unpassivated TiN(100) surface, reaction CoCp2 → Co(C5H5)* + C5H5* (dissociative adsorption), surface supercell of 1.16 nm² / RPBE//r²SCAN+rVV10 (remark: not checked against measurements; its electronic state is in doubt) / adsorption energy of the reactant before it reacts (negative values mean binding) 0.28 eV / ΔE<sub>rxn</sub> from the separated reactants to the product 0.10 eV
V_Si near the SiO<sub>2</sub>/4H-SiC(11-20) interface, 4-fold C-coordinated site in 4H-SiC, 3.8 Å away from interface 1 / HISS (remark: one site in one model; the defect moves or rebonds away from this site; the same calculation in HSE06 missed its lab check) / U_eff (q = +1) 1.06 eV / U_eff (q = 0) -0.19 eV / U_eff (q = -1) 0.70 eV
Sn-doped BP (F-43m, 3.12% of B sites substituted, 1.3×10²¹ cm⁻³), regular array of uncharged dopant atoms, r2SCAN-optimized cell of the undoped host, site point group -43m / DFT-r2SCAN (remark: not checked against measurements) / mean Sn nearest-neighbour bond length 2.321 angstrom / Sn off-centering distance 0.00 angstrom / mean radius R<sub>1</sub> of the replaced atom's first coordination shell in the dopant-free host 1.964 angstrom
Zr-site Mg in amorphous Ni<sub>50</sub>Zr<sub>50</sub>, averaged over the different sites / PBEsol on r²SCAN geometries (remark: not checked against measurements; a learned potential made the glass; only 2 sites gave a value) / E<sub>sub</sub> with μ_Mg and μ_Zr set to the bulk elements 0.39 eV
amorphous In-Zn oxide (In:Zn = 1:3), Zn atom (bonded to 4 O at 1.92 to 2.00 Å) (the higher in coupling of 2 such), defect-free, quenched sample 7 / r²SCAN with semicore states (remark: such values missed their lab check; a learned potential made the glass) / ⁶⁷Zn quadrupolar coupling constant C_Q 17.6 MHz
wurtzite gallium nitride, defect pair of a Cd-for-Ga substitution and a Zn-for-Ga substitution (CdGa–ZnGa), charge 0, spin 1, about C1 symmetry, nucleus: Cd with 4 N at 2.12 to 2.23 Å, part of the defect, 2.17 Å from the atom with the most spin / PBEsol on HSE06 geometries (remark: the isotropic part lacks core polarization) / ¹¹¹Cd isotropic hyperfine coupling constant 121 MHz / b(¹¹¹Cd) [A∥ = a + 2b] 12.4 MHz
gas-phase dissociative electron attachment e⁻ + BMe2(CH2SiMe3) → BMe2 + CH2SiMe3⁻ / r²SCAN-D4//ωB97X-D3(BJ) (remark: not checked against measurements) / E<sub>th</sub> (thermochemical, 0 K) 3.48 eV
beta-silicon nitride, defect pair of a Hf-for-Si substitution and a N monovacancy (HfSi–VN), N sublattice position coordinated by 3 Si atoms, mean separation 1.73 Å, total spin magnetization 0 μB (charge state -1), 1 μB (charge state -2), metastable state of the -2 defect / DD-r²SCAN / configuration coordinate displacement ΔQ for the -1/-2 transition 1.42 amu^½ Å / largest atomic displacement between the -1 and -2 charge states 0.09 angstrom
surface reaction SiHCH₃(ads) → SiCH₃(ads) + H(ads) on ScSi(010) with mixed Sc/Si termination (c < a < b) / optB88-vdW//rev-vdW-DF2 (remark: not checked against measurements) / reaction energy with each species adsorbed separately -0.18 eV
surface step AlH<sub>3</sub>(N(CH<sub>3</sub>)<sub>3</sub>)* → H* + AlH<sub>2</sub>(N(CH<sub>3</sub>)<sub>3</sub>)* on F-precovered Ru(0001) (11.8 F per nm²), A = 1.02 nm² / rev-vdW-DF2 (remark: this method missed its lab check on clean surfaces' barriers; the saddle has no imaginary mode on a rigid slab; the saddle is mainly another motion than the bond's breaking; the clean surface's value is doubtful) / change in apparent activation energy relative to the clean surface, both measured from the gas phase -0.27 eV
Al<sub>0.75</sub>Sc<sub>0.25</sub>N in the NaCl (B1) structure containing 2.08% zinc and 2.08% hafnium on the metal sites, fully relaxed, single Al<sub>34</sub>Sc<sub>12</sub>HfZnN<sub>48</sub> SQS / DFT (LDA) (remark: the same calculation in r2SCAN+rVV10 missed its lab check) / energy relative to the wurtzite-type (B4) structure 59.9 meV per formula unit
Ti_Si substitutional defect at the Σ5 (310)[001] symmetric tilt GB in CoSi<sub>2</sub> (fluorite), solute concentration at the boundary of 1 atom/0.89 nm² / DFT-r2SCAN (remark: not checked against measurements; the host has moments that may be an artifact; the fracture surfaces are metastable) / Δ(2γ_int) per solute atom in the Rice-Wang model, solute in the as-cleaved position (negative = embrittling) 0.48 eV / W<sub>sep</sub>(segregated) − W<sub>sep</sub>(clean), as-cleaved solute position 0.09 J/m² / E<sub>seg</sub>^FS (substitutional in bulk CoSi<sub>2</sub> → as-cleaved surface site, negative = bound) -0.91 eV
Si vacancy with added 4 H near the interface of amorphous SiO<sub>2</sub> on amorphous InGaZnO<sub>4</sub>, 1.8 Å deep in a-SiO<sub>2</sub>, measured from interface 1 / HISS (remark: one site in one model; shallow levels aren't counted; includes a wider rearrangement of the stack) / preferred charge state for a Fermi level at the valence band top of amorphous InGaZnO<sub>4</sub> 2 e / defect charge state with the Fermi level at the conduction band edge of amorphous InGaZnO<sub>4</sub> 0.00 e
Rh (space group Fm-3m), step along [1-10] on the (110) surface, unreconstructed, one layer high, from the vicinal (5 5 -1) surface with terraces 9.4 Å wide, mean over the Rh atoms with 11 neighbours within 3.20 Å / DFT-PBEsol / z − z<sub>bulk</sub> (z along the outward normal of the vicinal surface) 0.04 angstrom / average bond length change relative to bulk -0.4 % / centre of the occupied d band (ε<sub>d</sub> − E<sub>F</sub>) -2.98 eV
initially unpassivated niobium (110) surface with bromine adsorbed to an areal density of 13.0 atoms/nm², cell area 0.92 nm² / r²SCAN+rVV10 (remark: a rebuilt layer, which a real surface needn't reach) / mean Bader charge before modification of surface Nb bonded to 2 Br of the added atoms -0.10 e / post-modification mean Bader charge of surface Nb bound to 2 added Br 0.39 e / average initial length of the Nb–Nb back bonds left unbroken by the modification, for surface Nb atoms that bond to 2 added Br 2.825 angstrom / mean Nb–Nb back-bond length after modification, intact back bonds of surface Nb bonded to 2 added Br 2.849 angstrom
the first transition state in the aqueous cleavage of the Ti-N bond of TiF3-NHTi(OH)3 (a cluster model of the oxidised surface of a nitride of Ti) by HCl, 3 further explicit waters, etchant at 1 mol/L, its parts already together, a path on which the metal first binds the new group; at this point: Ti-Cl forms / B3LYP-D4/C-PCM / Ti–N(leaving group) distance 2.199 angstrom / magnitude of the unstable-mode frequency 51 cm-1 / Ti···Cl distance for the bond being formed 2.977 angstrom / angle between the incoming and leaving groups at the reaction center 101 degrees